transition-state theory on PBEsol gives a single Ir adatom on a pseudomorphic monolayer Ir film on Cu(111) (remark: not checked against measurements; the adatom is partly embedded, or the surface buckles under it; the added element's arrangement is assumed; the prefactor is assumed, and may be tenfold off) a rate per path of hopping in the easiest direction (25 °C) of 7100 s⁻¹, a rate per path of hopping in the easiest direction (100 °C) of 560000 s⁻¹, a rate per path of hopping in the easiest direction (250 °C) of 8.7e+07 s⁻¹ and a rate per path of hopping in the easiest direction (400 °C) of 1.5e+09 s⁻¹. transition-state theory on r2SCAN+rVV10 gives a single H adatom on W(110) (remark: this method missed its lab check on barriers; only a scale, as the barrier is under 3 kT) a rate per path of hopping in the easiest direction (250 °C) of 1.5e+12 s⁻¹ and a rate per path of hopping in the easiest direction (400 °C) of 2.5e+12 s⁻¹. transition-state theory on PBEsol with r2SCAN+rVV10's prefactor predicts that one Mo atom adsorbed on two Cu monolayers grown pseudomorphically on Ru(0001) (remark: not checked against measurements; the adatom is metastable, as it's lower once it enters or rearranges the surface; functionals disagree on its spin; the added element's arrangement is assumed) has a rate per path of hopping in the easiest direction (25 °C) of 1.7e+08 s⁻¹, a rate per path of hopping in the easiest direction (100 °C) of 1.3e+09 s⁻¹, a rate per path of hopping in the easiest direction (250 °C) of 1.3e+10 s⁻¹ and a rate per path of hopping in the easiest direction (400 °C) of 4.5e+10 s⁻¹. transition-state theory on RPBE with r2SCAN+rVV10's prefactor predicts that a lone Cu adatom on the Ru-alloyed Mo(110) surface, with Ru in 25% of top-layer sites (remark: not checked against measurements; the added element's arrangement is assumed) has a rate per path of hopping in the easiest direction (25 °C) of 2.3e+07 s⁻¹, a rate per path of hopping in the easiest direction (100 °C) of 2.2e+08 s⁻¹, a rate per path of hopping in the easiest direction (250 °C) of 2.9e+09 s⁻¹ and a rate per path of hopping in the easiest direction (400 °C) of 1.2e+10 s⁻¹. transition-state theory on r2SCAN+rVV10 with RPBE's prefactor gives a single cobalt adatom on cobalt (0001) with zirconium on a quarter of the top-layer lattice sites (remark: not checked against measurements; the added element's arrangement is assumed) a rate per path of hopping in the easiest direction (25 °C) of 0.0011 s⁻¹, a rate per path of hopping in the easiest direction (100 °C) of 1.7 s⁻¹, a rate per path of hopping in the easiest direction (250 °C) of 7200 s⁻¹ and a rate per path of hopping in the easiest direction (400 °C) of 750000 s⁻¹. transition-state theory on PBEsol gives one Ru atom adsorbed on two Cu monolayers grown pseudomorphically on Rh(111) (remark: not checked against measurements; a lower route may have been missed; the added element's arrangement is assumed; the prefactor is assumed, and may be tenfold off) a rate per path of hopping in the easiest direction (25 °C) of 1.6e+09 s⁻¹, a rate per path of hopping in the easiest direction (100 °C) of 1.1e+10 s⁻¹, a rate per path of hopping in the easiest direction (250 °C) of 9.9e+10 s⁻¹ and a rate per path of hopping in the easiest direction (400 °C) of 3.6e+11 s⁻¹. transition-state theory on RPBE with rev-vdW-DF2's prefactor predicts that a single O adatom on bare TiN(111), ending in Ti (remark: the same calculation in r2SCAN+rVV10 missed its lab check on barriers; the program warned about an electronic state; the slab's magnetism may be an artefact) has a rate per path of hopping in the easiest direction (25 °C) of 340000 s⁻¹, a rate per path of hopping in the easiest direction (100 °C) of 9.9e+06 s⁻¹, a rate per path of hopping in the easiest direction (250 °C) of 4.6e+08 s⁻¹ and a rate per path of hopping in the easiest direction (400 °C) of 3.8e+09 s⁻¹. transition-state theory on r2SCAN+rVV10 gives an isolated Co adatom on strained Ta(110) (in-plane εxx = εyy = −1.5%) (remark: not checked against measurements; functionals disagree on its spin) a rate per path of hopping in the easiest direction (25 °C) of 56000 s⁻¹, a rate per path of hopping in the easiest direction (100 °C) of 1.9e+06 s⁻¹, a rate per path of hopping in the easiest direction (250 °C) of 1.1e+08 s⁻¹ and a rate per path of hopping in the easiest direction (400 °C) of 1e+09 s⁻¹.